Q: What does r2SCAN give for H interstitial in amorphous Sn-Zn-O (Sn:Zn = 1:2) (charge +1, H bonded to an O whose neighbours are Zn at 2.03 Å, Zn at 2.08 Å, Sn at 2.26 Å, next O at 1.83 Å from the H) (remark: a learned potential made the glass; this method's wavenumbers just missed their lab check)?
A: The ν_O-H (harmonic) is 3327 1/cm, the O–H bond distance is 0.987 Å and the net atomic charge of H from Bader analysis is 0.61 e.

Q: What does r2SCAN give for hydrogen interstitial (H_i) in a-In-Si-Zn-O with In:Si:Zn = 3:1:2 (hydroxyl on Zn and In (O–metal distances 1.94 and 2.08 Å in that order), charge -1, closest O to H outside the hydroxyl at 1.67 Å) (remark: a learned potential made the glass; this method's wavenumbers just missed their lab check)?
A: The ν_O-H (harmonic) is 3437 1/cm, the O–H bond distance is 0.976 Å and the net atomic charge of H from Bader analysis is 0.62 e.